crystal	case	method	remark	log10 of the reverse rate constant in s⁻¹ (250 °C)
bare TiN(100) slab	reaction Ru(EtCp)(NC4H4) → C11H12NRu* + H* (by C-H scission, on the surface's metal atoms; Ru(EtCp)(NC4H4) = (ethylcyclopentadienyl)(pyrrolyl)ruthenium) at a full inhibitor layer of aniline (bound by aniline → C6H6N* + ½ H2; 4.5 per nm²), less one molecule per cell,, 1.78 nm² slab cell, gas phase at 10 Pa	transition-state theory on rev-vdW-DF2//r²SCAN+rVV10	not checked against measurements; other bonds change too; with estimated vibrations	11.0
bare (110) face of tungsten	reaction C4H12NSi* → CH3* + C3H9NSi* at a full inhibitor layer of bis(dimethylamino)dimethylsilane (bound by SiMe2(NMe2)2 → SiC4H12N* + C2H6N*; 1.3 per nm²), surface cell area 1.48 nm²	transition-state theory on r²SCAN+rVV10	this method missed its lab check on layers' densities and losses; the products may lie far above their lowest places; with estimated vibrations	10.5